First-principles data

Calculations on AlCu6Ti5 (Immm, No. 71) (+1.6% (010) biaxial strain) with DFT-r2SCAN yield a density of states within about 0.4 eV of the Fermi energy of 0.684 states/eV per atom, a spin polarisation near the Fermi level of 16.17 %, a largest local spin magnetic moment μ_spin of 0.959 μ_B, a strain energy per atom of 2.781 meV/atom and an average in-plane stress (σ_xx + σ_yy)/2 (tensile > 0) of 1.840 GPa.
With SCAN, we obtain for Br2ClRb3 (P-3m1, No. 164) a volume of 39 Å³/atom.